DFT results

crystal & symmetry & method & result \\
\hline
monoclinic Cl$_{6}$KMn$_{2}$Tl & C2/c & r²SCAN+U+rVV10 & m$_{e}$* at 25° from [10$\bar{1}$] 1.6 m_0; electron effective mass m$_{e}$* along the b direction 5.3 m_0; m$_{e}$* at 10° from [101] 10 m_0 \\
hexagonal Ce$_{2}$KN$_{3}$ & P6$_{3}$/mmc & DFT (r2SCAN) & m$_{n}$* parallel to the (001) plane 11 m_0; effective electron mass in the c direction 12 m_0 \\
rhombohedral AcAgSSe & R$\bar{3}$m & r²SCAN+rVV10 & m$_{n}$* parallel to the (001) plane 0.30 m_0; effective electron mass in the c direction 0.55 m_0 \\
BaSeS3 & Pnma & r²SCAN+rVV10 & electron effective mass m$_{e}$* along the b direction 0.42 m_0; electron effective mass m$_{e}$* along the a direction 0.99 m_0; effective electron mass in the c direction 1.2 m_0 \\
Y(OH)2F & P21/m & DFT (r2SCAN) & electron effective mass at 7° from the a axis 0.63 m_0; electron effective mass m$_{e}$* along the b direction 0.64 m_0; electron effective mass along a direction 7° from the reciprocal axis c* 0.80 m_0 \\
orthorhombic SSeSnSr & Pmm2 & r²SCAN+rVV10 & effective electron mass in the c direction 0.16 m_0; electron effective mass m$_{e}$* along the a direction 0.37 m_0; electron effective mass m$_{e}$* along the b direction 0.62 m_0 \\
rhombohedral CrO$_{6}$Sr$_{3}$Y & R$\bar{3}$c & r²SCAN+U & m$_{n}$* parallel to the (001) plane 3.2 m_0; effective electron mass in the c direction 1.5 m_0 \\
orthorhombic BiClSe & Pnma & r²SCAN+rVV10 & electron effective mass m$_{e}$* along the b direction 0.27 m_0; electron effective mass m$_{e}$* along the a direction 0.68 m_0; effective electron mass in the c direction 1.8 m_0 \\
trigonal FeO$_{6}$PaPt & P$\bar{3}$1c & r²SCAN+U & m$_{n}$* parallel to the (001) plane 2.5 m_0; effective electron mass in the c direction 12 m_0 \\
triclinic C$_{10}$H$_{8}$N$_{2}$O & P$\bar{1}$ & r²SCAN+rVV10 & electron m* at 13° relative to the c axis 7.8 m_0; m$_{e}$* at 15° from [1$\bar{1}$0] 14 m_0 \\
Ca3Al2N4 & P212121 & DFT (r2SCAN) & electron effective mass m$_{e}$* along the b direction 0.38 m_0; effective electron mass in the c direction 0.41 m_0; electron effective mass m$_{e}$* along the a direction 0.42 m_0 \\
monoclinic BiK$_{4}$Np$_{3}$O$_{12}$ & C2/m & DFT (r2SCAN) & electron m* at 2° relative to the c axis 2.8 m_0; electron effective mass m$_{e}$* along the b direction 11 m_0; electron effective mass m* along a direction tilted 2° from the reciprocal axis a* 11 m_0 \\
tetragonal BaHfLi$_{2}$S$_{4}$ & I$\bar{4}$2m & DFT (r2SCAN) & m$_{n}$* parallel to the (001) plane 1.0 m_0; effective electron mass in the c direction 0.76 m_0 \\
monoclinic Cl$_{6}$TiU & C2/m & r²SCAN+U+rVV10 & effective mass of electrons in the [101] direction 0.42 m_0 \\
GdFePoO6 & P-31c & r²SCAN+U & m$_{n}$* parallel to the (001) plane 0.84 m_0; effective electron mass in the c direction 3.9 m_0 \\
trigonal Cl$_{6}$RbScSn & P312 & r²SCAN+rVV10 & effective electron mass in the c direction 43 m_0 \\
orthorhombic B$_{2}$CsO$_{6}$Ta & Pmn2$_{1}$ & DFT (r2SCAN) & electron effective mass m$_{e}$* along the b direction 0.54 m_0; effective electron mass in the c direction 0.89 m_0; electron effective mass m$_{e}$* along the a direction 1.3 m_0 \\
orthorhombic ordered LiBr$_{0.75}$Cl$_{0.25}$ & Pmn2$_{1}$ & DFT (r2SCAN) & effective electron mass in the c direction 0.44 m_0; electron effective mass m$_{e}$* along the b direction 0.45 m_0; electron effective mass m$_{e}$* along the a direction 0.45 m_0 \\
C18H18N2O6 & P-1 & r²SCAN+rVV10 & electron effective mass at 3° from the a axis 1.0 m_0; effective electron mass at 5° to the b* axis 9.6 m_0 \\
monoclinic O$_{8}$P$_{2}$TiY & C2 & r²SCAN+U & m$_{e}$* (⊥ bc) 8.1 m_0; electron effective mass m$_{e}$* along the b direction 12 m_0 \\
tetragonal AuScTe$_{2}$ & P$\bar{4}$2$_{1}$m & r²SCAN+rVV10 & m$_{n}$* parallel to the (001) plane 0.38 m_0; effective electron mass in the c direction 1.2 m_0 \\
trigonal AgBr$_{6}$KTe & P312 & r²SCAN+rVV10 & m$_{n}$* parallel to the (001) plane 1.9 m_0; effective electron mass in the c direction 0.96 m_0 \\
RbPuSiS4 & P-1 & r²SCAN+rVV10 & m$_{e}$* at 5° from [1$\bar{1}$0] 3.4 m_0; m$_{e}$* at 3° from [110] 47 m_0 \\
V6O7F5 & P1 & r²SCAN+U & m$_{e}$* at 19° from [11$\bar{1}$] 4.1 m_0; electron m* at 19° relative to the c axis 5.8 m_0; m$_{e}$* at 21° from [1$\bar{1}$0] 14 m_0 \\